First-principles data

crystal; symmetry; method; remark; crystal density [g/cm3]; average nearest-neighbor distance [Å]; lattice parameter a [Å]; b-axis length [Å]; c [Å]; mean separation ⟨d⟩ between gallium and its 9 closest neighbors [Å]
Au2Ga; Pnma; r2SCAN; doubtful: the cells may differ in a second way, such as a distortion that only some of them made, so their differences needn't come from the stated change; 14.59; 2.594; 7.067; 3.423; 8.725; 2.833